Calculated properties

[RPBE//r²SCAN+rVV10] fluorinated α-Al2O3(0001), with 10.2 F per nm², reaction Al* + 3 F* + 2 THF(g) → Al vacancy + AlF3(THF)2(g) at a top Al atom (originally bonded to 3 F and 3 O), in a rebuilt form of the surface, 1.37 nm² cell (remark: not checked against measurements; the surface has many rebuilt forms, and lower ones may exist): overall reaction energy, normalized per atom removed = 1.37 eV